When Ba_Zr in m-ZrO2 is calculated with HSE06 hybrid DFT (remark: a charge may not be stable; the host's gap may be too narrow), the (0/-1) CTL above the VBM is 1.39 eV, the (0/-1) CTL below the CBM is 3.87 eV, the (-1/-2) CTL above the VBM is 1.48 eV and the (-1/-2) CTL below the CBM is 3.79 eV.
When vanadium on W's site beside O on Se's site in free-standing monolayer 2H-WSe2 is calculated with dielectric-dependent range-separated hybrid r2SCAN (remark: depends on the cell's size; a charge is only barely stable; such values missed their lab check), the (+1/0) CTL above the VBM is 0.09 eV, the (+1/0) CTL below the CBM is 2.48 eV and the Fermi-level position of the +1/0 charge-state transition, with the vacuum level as zero is -5.67 eV.
When Hf_Si in diamond cubic Si is calculated with r2SCAN with HSE06 band edges (remark: not converged with the cell's size; spin-orbit coupling matters here, and is left out; less sure for a partly filled d or f shell; a charge may not be stable), the (+2/+1) CTL above the VBM is 0.04 eV, the (+2/+1) CTL below the CBM is 1.10 eV, the (+1/0) CTL above the VBM is 0.26 eV and the (+1/0) CTL below the CBM is 0.88 eV.
When P_O in InGaZnO4 (space group P2/m) (cation-ordered structure, O site coordinated by 3 In + 1 Zn, average distance 2.12 Å, total magnetic moment 0 μB for q = +7 and 1 μB for q = +6, metastable configuration for q = +7) is calculated with HISS (remark: it has rearranged away from the named sites; one charge is never the lowest (negative U); an unsure charge correction; this method missed its lab check), the (+7/+6) CTL above the VBM is 1.25 eV and the (+7/+6) CTL below the CBM is 2.79 eV.
We ran HISS on Ag_Si in β-Si3N4 (space group P63/m) (N↑ − N↓ equivalent to 3 μB at q = 0 and 2 μB at q = -1) (remark: this method missed its lab check) and found that its (0/-1) CTL above the VBM is 1.25 eV and its (0/-1) CTL below the CBM is 5.37 eV.
We ran DD-r2SCAN on Si on Hf's site in monoclinic HfO2 (space group P21/c) (in its lowest form at each charge) (remark: not checked against measurements) and found that its (+1/0) CTL above the VBM is 1.11 eV, its pressure coefficient of ε(+1/0) − EV is 32 meV/GPa and its pressure coefficient of the (+1/0) transition level relative to the conduction band, as depth below the CBM is -25 meV/GPa.
When B on Sn's site in free-standing monolayer 1T-SnS2 is calculated with dielectric-dependent range-separated hybrid r2SCAN (remark: such values missed their lab check), the (+1/-1) CTL above the VBM is 2.17 eV, the (+1/-1) CTL below the CBM is 1.42 eV and the Fermi-level position of the +1/-1 charge-state transition, with the vacuum level as zero is -5.86 eV.
When C_Se in ordered GeSe0.75S0.25 (space group P-1) (chemically ordered alloy, 2i site, 3 Ge neighbors, mean bond length 2.57 Å) is calculated with HSE06 hybrid DFT (remark: may be too deep; a charge may not be stable), the (-1/-2) CTL above the VBM is 0.45 eV and the (-1/-2) CTL below the CBM is 1.03 eV.
We ran HSE06 hybrid DFT on B_i in alpha-BeO (remark: a lower state may be missing; the host's gap may be too narrow; this method missed its lab check) and found that its (+1/0) CTL above the VBM is 5.37 eV, its (+1/0) CTL below the CBM is 4.19 eV, its (0/-1) CTL above the VBM is 6.65 eV, its (0/-1) CTL below the CBM is 2.92 eV, its (-1/-3) CTL above the VBM is 7.38 eV and its (-1/-3) CTL below the CBM is 2.18 eV.
When Pd_Ga in alpha-Ga2O3 is calculated with G0W0 from r2SCAN + r2SCAN relaxation energies (remark: less sure for a partly filled d or f shell; the host's gap may be too narrow; not converged with the cell's size; not checked against measurements), the (+1/0) CTL above the VBM is 3.01 eV.
We ran dielectric-dependent range-separated hybrid r2SCAN on free-standing 2H-MoS2 monolayer with Ni at the Mo site (remark: such values missed their lab check) and found that its (+1/0) CTL above the VBM is 0.67 eV, its (+1/0) CTL below the CBM is 2.08 eV, its Fermi-level position of the +1/0 charge-state transition, with the vacuum level as zero is -5.99 eV, its (0/-1) CTL above the VBM is 1.74 eV, its (0/-1) CTL below the CBM is 1.01 eV and its Fermi-level position of the 0/-1 charge-state transition, with the vacuum level as zero is -4.92 eV.
When Gd on Si's site in ZrSiO4 (space group I41/amd) is calculated with r2SCAN with HSE06 band edges + a polaron self-interaction correction (remark: the host's gap may be too narrow; the carriers probably lie mostly on the host's atoms; this method missed its lab check; 4f levels left out), the (0/-1) CTL above the VBM is 2.07 eV and the (0/-1) CTL below the CBM is 4.38 eV.
When Nb_W–H_ad complex in free-standing monolayer 2H-WS2 is calculated with HSE06 hybrid DFT (remark: the same atoms are lower as another defect; a charge is only barely stable; such values missed their lab check), the (0/-1) CTL above the VBM is 2.36 eV, the (0/-1) CTL below the CBM is 0.01 eV and the Fermi-level position of the 0/-1 charge-state transition, with the vacuum level as zero is -3.76 eV.
We ran dielectric-dependent range-separated hybrid r2SCAN on Pd on Pt's site beside a vacancy of Se in free-standing monolayer 1T-PtSe2 (remark: such values missed their lab check) and found that its (+1/0) CTL above the VBM is 0.56 eV, its (+1/0) CTL below the CBM is 1.91 eV, its Fermi-level position of the +1/0 charge-state transition, with the vacuum level as zero is -5.88 eV, its (0/-1) CTL above the VBM is 1.73 eV, its (0/-1) CTL below the CBM is 0.74 eV and its Fermi-level position of the 0/-1 charge-state transition, with the vacuum level as zero is -4.71 eV.
When Li_Ga in CuAu-ordered Ga0.5Al0.5As (chemically ordered alloy) is calculated with HSE06 hybrid DFT (remark: may be too deep), the (0/-1) CTL above the VBM is 0.25 eV, the (0/-1) CTL below the CBM is 1.60 eV, the (-1/-2) CTL above the VBM is 0.49 eV and the (-1/-2) CTL below the CBM is 1.36 eV.
When B_Sc in bixbyite Sc2O3 (Wyckoff position 24d, coordinated by 6 O at an average distance of 2.12 Å) is calculated with r2SCAN with HSE06 band edges (remark: the host's gap may be too narrow; the carriers probably lie mostly on the host's atoms), the (0/-2) CTL above the VBM is 4.99 eV and the (0/-2) CTL below the CBM is 0.70 eV.